compound & symmetry & system & theory & remark & result \\
\hline
tetragonal Ti$_2$Rh$_2$Co$_2$ZnAl & P-4m2 & P-4m2 ordered phase, 67% dissimilar pairs & r²SCAN & - & lattice constant a 4.093 Å; lattice constant c 6.229 Å; density 8.143 g/cm³; mean distance to the nearest neighbour 2.561 Å \\
Ru4Cu & I4/m & +1.8% shear strain between [100] and [001] & r²SCAN & - & mean distance to the nearest neighbour 2.614 Å; shortest distance from Cu to its first shell of neighbours 2.603 Å; longest distance from Cu to its first shell of neighbours 2.720 Å \\
hexagonal LiLaPd & P-62m & - & LAK & doubtful: it includes the strain energy of another functional's geometry & formation energy -0.52 eV/atom \\
monoclinic PdPbS$_4$ & P2/m & in the unit cell of PdSnS$_4$ & HSE06+D3(BJ) & - & density of states within about 0.2 eV of the Fermi level 0.028 states/eV per atom \\
trigonal SnAs$_4$Se$_7$ & P-3m1 & -1.2% strain applied along the [11-20] axis & HSE & - & computed smallest direct gap 0.620 eV \\
rhombohedral PAt$_3$ & R-3 & in the unit cell of AsAt$_3$ & DD-r2SCANH & - & computed band gap 2.02 eV \\
monoclinic Sc$_4$Co$_2$Sn$_5$ & C2/m & in the unit cell of Y$_4$Co$_2$Sn$_5$ & GGA-PBEsol & - & density of states within about 0.4 eV of the Fermi level 0.712 states/eV per atom \\
MnAl2Ge & Cmcm & no spin & GGA-PBEsol & doubtful: the average over energy may be far from the value at the Fermi level itself, and can even change the other way & density of states within about 0.4 eV of the Fermi level 0.591 states/eV per atom \\